Task: estimate the PBEsol result for VGaF6 [P-1].
Answer: unit-cell parameter a 5.011 Å, unit cell dimension b 5.011 Å, lattice parameter c 5.303 Å, density ρ 4.033 g/cc, mean nearest-neighbour distance 1.906 Å and mean V–neighbor distance (6 nearest neighbors) 1.934 Å

Q: What does TM give for the (10-11) face of rhombohedral Y2Pd4Sn [R-3m, No. 166] (11.6 Å film)?
A: The DOS within ~0.2 eV of EF is 0.557 states/eV per atom.

Task: estimate the HSE06 result for hexagonal Y6GaSn2 [P-62m, No. 189].
Answer: DOS within ~0.4 eV of EF 0.969 states/eV per atom

Q: What does r²SCAN+D3(BJ) give for LaIr2Zn2B [P4/mmm]?
A: The DOS within ~0.4 eV of EF is 0.261 states/eV per atom.

Task: estimate the r²SCAN result for the (001) face of tetragonal Mg2PdSn2 [I4_1/amd, No. 141] (9.8 Å film).
Answer: surface energy σ 0.77 J m⁻²

Task: estimate the r²SCAN result for monoclinic Pd3Te4 [C2/m, No. 12].
Answer: unit-cell parameter a 13.21 Å, unit cell dimension b 4.181 Å, lattice parameter c 7.003 Å, density ρ 8.338 g/cc, mean nearest-neighbour distance 2.729 Å and conventional-cell β 121.3 °

Task: estimate the HSE06 result for the (100) face of orthorhombic InAlAsSb [Pmmn, No. 59] (22.5 Å film) (remark: doubtful: it includes the strain energy of another functional's geometry).
Answer: surface energy σ 0.24 J m⁻²

Task: estimate the EAM (force field) result for FeCo8 [C2/m].
Answer: volume per atom 11.2 Å³ per atom

Task: estimate the MS0 result for a Sn-for-Al substitution in monoclinic Sr3Al2Si2 [C2/m, No. 12] (1 in 10) (remark: doubtful: it includes the strain energy of another functional's geometry).
Answer: substitution energy E_sub 0.03 eV

Q: What does HSE06 give for the (10-10) face of hexagonal Sc6IrSb2 [P-62m, No. 189] (19.8 Å film)?
A: The DOS within ~0.2 eV of EF is 0.727 states/eV per atom.

Task: estimate the HSE06 result for TaIrCuNi3 [R3m].
Answer: bulk modulus B 258 GPa

Q: What does B3PW91 give for a Sn-for-Hg substitution in orthorhombic Cu2HgSiS4 [Pmn2_1, No. 31] (1 in 4)?
A: The calculated largest eigenvalue gap in the neighborhood of the Fermi level is 2.054 eV and the calculated HOMO-LUMO energy gap ΔEHL is 2.054 eV.

Task: estimate the HSE06 result for the (0001) face of rhombohedral MgMn2F6 [R-3, No. 148] (5.1 Å film).
Answer: net magnetic moment μ 1.11 μ_B/atom

Q: What does LDA give for trigonal MgHgZnS3 [P3m1, No. 156]?
A: The calculated largest eigenvalue gap in the neighborhood of the Fermi level is 0.763 eV and the calculated HOMO-LUMO energy gap ΔEHL is 0.763 eV.

Task: estimate the rVV10 result for trigonal CoTcCl6 [P-31m, No. 162].
Answer: maximum local spin moment 2.334 μ_B

Task: estimate the r²SCAN result for the (110) face of tetragonal MgTaPt2 [P4/mmm, No. 123] (8.1 Å film).
Answer: mean nearest-neighbour distance 2.745 Å, vertical distance between the film's topmost and bottommost nuclei 6.846 Å and smallest interatomic separation 2.682 Å

Task: estimate the HISS+SOC result for the (11-20) face of hexagonal RbK2Bi [P-6m2, No. 187] (12.4 Å film).
Answer: E_vac − E_VBM 2.38 eV

Task: estimate the PBEsol result for the (0001) face of hexagonal Ca3Sn [P6_3/mmc, No. 194] (11.1 Å film).
Answer: E_vac − EF 3.08 eV

Task: estimate the HSEsol result for the (001) surface of TiV3 [Cmcm] (4.2 Å film).
Answer: calculated VBM–CBM gap 0.00 eV

Q: What does r²SCAN+rVV10 give for cubic CoSiGe [F-43m, No. 216]?
A: The DOS within ~0.4 eV of EF is 0.356 states/eV per atom and the CoSi2–CoGe2 mixing energy (Fm-3m endmembers as reference) is 46.44 meV per atom.

Task: estimate the HSE06+D3 result for triclinic KC2N5H4O6 [P1, No. 1].
Answer: volume per atom 11.6 Å³ per atom

Task: estimate the PBEsol+DMFT result for hexagonal La2CrAl3 [P6_3/mmc, No. 194].
Answer: largest long-lived d-shell local moment in the paramagnetic state 4.038 μ_B and max. d-shell μ_inst 4.179 μ_B

Q: What does r²SCAN give for the (110) face of tetragonal TiPt2Al [P4/mmm, No. 123] (8.0 Å film)?
A: The mean nearest-neighbour distance is 2.629 Å, the vertical distance between the film's topmost and bottommost nuclei is 6.487 Å and the smallest interatomic separation is 2.512 Å.

Task: estimate the r²SCAN-L result for Ag substituting for Mo in TiWMo2Si8 [P4/mmm] (1 in 8).
Answer: DOS within ~0.4 eV of EF 0.259 states/eV per atom

Task: estimate the rVV10 result for Hf3TiS4Se4 [Cm].
Answer: ΔHf -1.42 eV per atom

Task: estimate the vdW-DF-C09 result for the (100) face of tetragonal SrAg5In [I-4m2, No. 119] (3.6 Å film).
Answer: calculated VBM–CBM gap 0.00 eV

Task: estimate the HSE06 result for monoclinic CsRbK2Cl4 [P2/m, No. 10].
Answer: calculated largest eigenvalue gap in the neighborhood of the Fermi level 6.235 eV and calculated HOMO-LUMO energy gap ΔEHL 6.235 eV

Task: estimate the PBEsol result for tetragonal SrRu2SiP [I4mm, No. 107].
Answer: c33 94.25 GPa, c44 75.41 GPa, Poisson's ratio (Voigt–Reuss–Hill average) 0.184, vL (polycrystal) 5.415 km/s, transverse acoustic velocity vT in polycrystalline form 3.368 km/s and θD from elastic constants 427.4 K

Task: estimate the AM05 result for the (10-10) face of hexagonal Ba2LaAg6 [P6/mmm, No. 191] (14.4 Å film).
Answer: DOS within ~0.2 eV of EF 0.642 states/eV per atom

Task: estimate the MACE-MPA-0 (machine-learned potential) result for the (11-20) face of rhombohedral Sr3Ca5 [R-3m, No. 166] (8.0 Å film).
Answer: surface energy σ 0.38 J m⁻²

Q: What does WC give for the (100) face of tetragonal La3CoBi [I4/mcm, No. 140] (14.9 Å film)?
A: The DOS within ~0.2 eV of EF is 0.775 states/eV per atom.

Task: estimate the mBEEF result for the (100) surface of SrMgPd [Pnma] (15.0 Å film) (remark: doubtful: it includes the strain energy of another functional's geometry).
Answer: surface energy σ 0.80 J m⁻²